Computed values

When conduction-band electrons in ZnAu2F8 (P21/c) is calculated with r²SCAN + SOC, the thermopower at 900 K for a doping level of 1e+18 cm⁻³ is -777 μV K⁻¹, the thermopower at 900 K for a doping level of 1e+19 cm⁻³ is -579 μV K⁻¹, the thermopower at 900 K for a doping level of 1e+20 cm⁻³ is -380 μV K⁻¹ and the thermopower at 900 K for a doping level of 1e+21 cm⁻³ is -182 μV K⁻¹.
When NiGaCr4S8 (F-43m) is calculated with r2SCAN (remark: without LO-TO splitting), the highest Γ-point phonon frequency is 400 cm-1.
When hole-type charge carriers in Dy2O3 (dysprosia) (Ia-3) is calculated with HSE06, the thermopower at 600 K for a doping level of 1e+18 cm⁻³ is 810 μV K⁻¹, the thermopower at 600 K for a doping level of 1e+19 cm⁻³ is 611 μV K⁻¹, the thermopower at 600 K for a doping level of 1e+20 cm⁻³ is 413 μV K⁻¹ and the thermopower at 600 K for a doping level of 1e+21 cm⁻³ is 214 μV K⁻¹.
When CuZn2GaS4 (I-42m) is calculated with r2SCAN, the elastic constant C11 is 112 GPa, the elastic constant C12 is 66.5 GPa, the elastic constant C13 is 67.3 GPa, the elastic constant C33 is 114 GPa, the elastic constant C44 is 51.7 GPa and the elastic constant C66 is 52.4 GPa.
When MgMnIn4S8 (R3m) is calculated with r2SCAN (remark: may be too low, without LO-TO splitting), the highest lattice vibrational frequency is 387 cm-1.
When Mg2Ge3O8 (C2/m) is calculated with r2SCAN, the root-mean-square displacement of Mg along one axis at 0 K is 0.050 Å, the root-mean-square displacement of Ge along one axis at 0 K is 0.033 Å and the root-mean-square displacement of O along one axis at 0 K is 0.050 Å.
We ran r2SCAN on SrCa2WN4 (Pmn21) (remark: signs depend on the cell's orientation) and found that its electronic contribution to the Pockels coefficient r33 is 1.21 pm/V, its electronic contribution to the Pockels coefficient r13 is -1.03 pm/V, its electronic contribution to the Pockels coefficient r23 is -0.81 pm/V, its electronic contribution to the Pockels coefficient r51 is -1.03 pm/V and its electronic contribution to the Pockels coefficient r42 is -0.79 pm/V.
When Sr3Ca3As4P2 (P-62m) is calculated with r²SCAN+rVV10 and r²SCAN, the frequency of the most intense IR-active phonon is 228 cm-1, the intensity of the strongest IR band is 1056 km/mol, the IR intensity summed over all modes is 2876 km/mol and the largest ωLO among the polar modes is 266 cm-1.
We ran HSE06 + SOC on hole-type charge carriers in Ba2Mg2As2O (C2/m) and found that its (S²σ/τ)_max at T = 300 K is 15 ×10¹⁰ W/(m K² s), its (S²σ/τ)_max at T = 600 K is 27 ×10¹⁰ W/(m K² s) and its (S²σ/τ)_max at T = 900 K is 39 ×10¹⁰ W/(m K² s).
We ran r²SCAN + SOC on hole-type charge carriers in AgAl3As2Te2 (P-4m2) (remark: The undoped crystal's own electrons and holes change the coefficient by 10 μV/K or more up to 10¹⁸ per cm³ at 900 K, and the second set's often at heavier doping and lower temperature too. Those values hang on the gap, and on giving electrons and holes the same relaxation time. r2SCAN usually makes a gap too narrow. HSE06 gives these bands a gap of 1.46 eV) and found that its thermopower at 900 K for a doping level of 1e+18 cm⁻³ is 685 μV K⁻¹, its thermopower at 900 K for a doping level of 1e+19 cm⁻³ is 542 μV K⁻¹, its thermopower at 900 K for a doping level of 1e+20 cm⁻³ is 343 μV K⁻¹ and its thermopower at 900 K for a doping level of 1e+21 cm⁻³ is 141 μV K⁻¹.
We ran r2SCAN on CuPN2 (I-42d) (remark: signs depend on the cell's orientation) and found that its electronic contribution to the Pockels coefficient r41 is -0.61 pm/V and its electronic contribution to the Pockels coefficient r63 is -0.60 pm/V.
When AuSiAs (C2) is calculated with r2SCAN, the mass-specific isochoric heat capacity at 298 K is 0.224 J/g·K.